1. ErWC2 (Pnma): r2SCAN meta-GGA shear modulus G 129 GPa, tensile modulus 324 GPa
2. Na2Gd2Sb2Se9 (C2/m): r²SCAN+rVV10 volumetric mass density 5.62 g cm⁻³, formation energy with respect to competing phases 4 meV per atom, cohesive energy of the solid 3.85 eV per atom
3. Sr6P3N (R-3): r2SCAN meta-GGA V/N 31.7 A^3/atom
4. NiMnF6 (R-3): r²SCAN+U computed minimum direct band gap 3.00 eV
5. Sc2SiSe (I4_1/amd): r2SCAN meta-GGA shear modulus G 54 GPa, tensile modulus 132 GPa
6. Sc3ZrO (Cm): r2SCAN meta-GGA (remark: 46% if the elements aren't told apart) relative area of the most exposed facet family in the Wulff construction 24 %
7. Sr8Al7 (P2_13), (100) slab: r2SCAN meta-GGA work function φ 2.43 eV
8. NiCuZn2 (P4/mmm): r²SCAN, from the Fermi surface average unscreened plasma frequency 7.39 eV
9. Mg4Cu (I4/m): r2SCAN meta-GGA computed bandgap 0.00 eV
10. AgHg2AlSe4 (I-42m), interstitial H: a hydrogen-like model (on r²SCAN+rVV10's band mass) (remark: a hydrogen-like estimate) HSE06 donor ionization energy 0.00 eV, deepest defect level from the nearest band edge (HSE06) 0.00 eV
11. Ge3Si13 (P1), (011) surface: r2SCAN meta-GGA (remark: may be polar) surface formation energy 1.52 J m⁻²
12. Sr2Pt2In (C2/c): r²SCAN+rVV10 bulk elastic modulus 71 GPa
13. La2Au5Ge3 (Ibam), (120) slab: r2SCAN meta-GGA work function φ 4.13 eV
14. CaAuGe (Pnma): r2SCAN meta-GGA heat of formation -0.75 eV per atom
15. Zn2SnSiP4 (I-4): r²SCAN+rVV10 bulk elastic modulus 85 GPa
16. Ni (Fm-3m), (111) slab: r2SCAN meta-GGA (remark: on (111)) r2SCAN activation energy for H2O dissociation from the gas phase 0.55 eV, H2O dissociation barrier relative to the adsorbed molecule at the r2SCAN level 0.92 eV, H2O dissociation TS energy (r2SCAN) 0.55 eV, r2SCAN energy of H2O fragments coadsorbed on neighboring sites -0.81 eV
17. Ta5AuS (F-43m), (111) slab: BEEF-vdW, on RPBE's structures H adsorption energy (BEEF-vdW) -0.88 eV
18. Ti4TaO8 (C2/m): r²SCAN+U+rVV10 heat of formation -2.97 eV per atom
19. NaMnO2 (Pmmn): r²SCAN+U computed minimum direct band gap 2.10 eV
20. Ag2HgGeTeS3 (Cm), (111) surface: r²SCAN+rVV10 surface formation energy 0.41 J m⁻²
21. NbCuSi (Pnma): r2SCAN meta-GGA V/N 13.9 A^3/atom
22. luzonite-type In3GaAs4 (P-43m), sulfur interstitial: the study of a defect (r²SCAN+rVV10, against HSE06's band edges) formation energy of the defect with the Fermi level at mid-gap, under growth conditions that favour it 1.83 eV
23. Ta6MoFe (I4/mmm): r2SCAN meta-GGA volumetric mass density 15.29 g cm⁻³, formation energy with respect to competing phases 37 meV per atom, cohesive energy of the solid 7.31 eV per atom, electronic DOS g(EF) 0.68 per eV per atom
24. Li3UO4 (I4/mmm): r²SCAN+U heat of formation -2.82 eV per atom